First-principles data

| Crystal | Space group | Case | Method | Remark | Result |
|---|---|---|---|---|---|
| solid AlF3 | R-3c | etch reaction AlF3(s) + Hdmae(g) → AlF2(dmae)(g) + HF(g) (dmae = 2-dimethylaminoethoxide) | r2SCAN+rVV10 | - | total reaction energy per atom removed 2.52 eV |
| the reaction Ni(CH3N(CH2)CH2CH2N(CH3)CH3)* → Ni* + CH3N(CH2)CH2CH2N(CH3)CH3* on Al-terminated Ni2Al3(10-11) | - | - | harmonic transition-state theory on rev-vdW-DF2 | this method missed its lab check on barriers; the surface itself rearranges | log10 of the forward rate coefficient in s⁻¹ at 200 °C 1.4; log10 of the forward rate coefficient in s⁻¹ at 300 °C 3.5; log10 of the forward rate coefficient in s⁻¹ at 400 °C 4.9 |
| amorphous InGaZnO4 capped with amorphous SiO2 (model no. 2) | - | Si atom (bonded to 3 O at 1.59 Å and 1 F at 1.64 Å; bonded to the added F; 1.7 Å into the amorphous SiO2 from the interface) at an O vacancy with added F (charge +1; 0.5 Å into the amorphous SiO2 from the interface) in a stack | HSE06 | one small model of the interface; includes a wider rearrangement of the stack | IAO partial charge on Si in the ground state 1.89 e |
| a single Rh adatom on Si(100)-(2×1), with one H on each dimer atom | - | - | rev-vdW-DF2 | the same calculation in r2SCAN+rVV10 missed its lab check on barriers; the adatom is metastable, as it's lower once it enters or rearranges the surface; it may sink or react before it hops; it lies within the top layers, so is no ordinary adatom; relaxed in another spin state, of nearly the same energy | hopping diffusion barrier E_hop along the lowest-barrier direction 0.688 eV |